DFT results

[AM05] MnP-type nickel germanide, Fe_Ni defect, 25% Fe: near-Fermi-level density of states (DOS, window half-width ≈ 0.4 eV) = 0.392 states/eV per atom, spin polarization around the Fermi energy = -11.61 %, cell spin magnetic moment = 0.741 μB, largest local spin magnetic moment μ_spin = 0.827 μB
[DFT-LDA] HfNbN2 (space group P-3m1): near-Fermi-level density of states (DOS, window half-width ≈ 0.4 eV) = 0.271 states/eV per atom
[DFT-LDA] MoAl12 (space group Im-3): near-Fermi-level density of states (DOS, window half-width ≈ 0.4 eV) = 0.318 states/eV per atom
[MS2] SnGeSi (space group P3m1): near-Fermi-level density of states (DOS, window half-width ≈ 0.4 eV) = 0.043 states/eV per atom
[DFT (PBE)] Ti2PbC (space group P63/mmc), Hf_Ti defect, 1 in 16: near-Fermi-level density of states (DOS, window half-width ≈ 0.4 eV) = 0.531 states/eV per atom
[DFT (PBEsol)] PdTeSe (space group P3m1): near-Fermi-level density of states (DOS, window half-width ≈ 0.4 eV) = 0.425 states/eV per atom
[DFT (PBE)] theta-CuGa2, Ni_Cu defect, 1 in 8: near-Fermi-level density of states (DOS, window half-width ≈ 0.4 eV) = 0.254 states/eV per atom
[DFT (PBEsol)] Mg3As2P4 (space group P-43m): near-Fermi-level density of states (DOS, window half-width ≈ 0.4 eV) = 0.295 states/eV per atom, highest Γ-point phonon frequency of the simulation cell = 333.7 cm^-1